Calculated properties

According to r2SCAN, the Y-Hf-Rh compound Y4HfRh5 (P4/mmm) (+0.5% uniaxial deformation along [001]) has a unit cell dimension a of 3.333 Å, a lattice parameter c of 17.49 Å, a ρ of 8.964 g/cm³, a mean distance to the closest neighbouring atom of 2.889 Å, a shortest bond length from Hf to its first coordination sphere of 2.796 Å and a longest Hf bond length in the first coordination shell of 2.796 Å.